* Ca3FeAlZr2SiO12 (space group I-42d): r2SCAN+U electron effective mass along c 46 m0
* Sn4AsTe3 (space group P4/mmm): r2SCAN+rVV10 average volume per atom 29.5 Å^3/atom
* AgNbWO6 (space group P-31c, #163): r2SCAN conduction-band density-of-states effective mass 4.3 m0, effective DOS N_c (T = 300 K) 2.2e+20 cm^-3, energy separation to the next conduction band 0.00 eV, hole effective mass m_p* 1.2 m0, valence-band density-of-states effective mass 2.9 m0, N_v at room temperature 1.3e+20 cm^-3
* Eu2Ta2O7Cl2 (space group C2/m, #12): HSE06 calculated minimum direct band gap 2.77 eV
* Li4In3RhO8 (space group R-3m): r2SCAN electric field gradient (EFG) V_zz at indium nuclei 4.12 ×10²¹ V/m², In quadrupolar asymmetry parameter η_Q 0.06, magnitude of the In quadrupole coupling constant 76.8 MHz, highest In NQR frequency 12.8 MHz, electric field gradient (EFG) V_zz at rhodium nuclei -1.37 ×10²¹ V/m², Rh quadrupolar asymmetry parameter η_Q 0.00
* NiSO4 (space group P21/m, #11): r2SCAN+U+rVV10 magnitude of the S quadrupole coupling constant 4.76 MHz, highest S NQR frequency 2.67 MHz
* SrAgBiS3 (space group P21/m): r2SCAN+rVV10 B/G 2.03, v_l 3.91 km s⁻¹, transverse wave speed c_T 2.13 km s⁻¹, average elastic wave velocity v_m 2.38 km s⁻¹, Debye temperature (Θ_D) 244 K, minimum lattice contribution to the thermal conductivity 0.54 W/mK
* AgIn8 (space group I4/mmm, #139): r2SCAN B_0 46 GPa
* CsMoO2F3 (space group Imma, #74): r2SCAN modulus of elasticity in shear 9.5 GPa, Young's modulus (Y) 25.2 GPa, negative ratio of transverse to axial strain 0.32, D_calc 4.11 g/cm^3, bulk modulus B 22.5 GPa, universal elastic anisotropy (A_U) 2.1 [experiment: CsMoO2F3 (phase not stated): density 4.19 g/cm³ (powder, direct density measurement)]
* RbTlRhF6 (space group P312, #149): HSE06 largest unsigned sphere-projected magnetic moment among rhodium sites 0.25 Bohr magnetons, largest unsigned sphere-projected magnetic moment among thallium sites 0.17 Bohr magnetons
* ZrOSe (space group P213, #198): r2SCAN mean Zr Bader volume 11.7 Å^3, mean O Bader volume 12.3 Å^3, mean Se Bader volume 26.0 Å^3
* MgCrFe2B4 (space group Pmmm, #47): r2SCAN NN B–B separation 1.75 Å, NN Fe–B separation 2.08 Å, NN Cr–B separation 2.24 Å, NN Mg–B separation 2.47 Å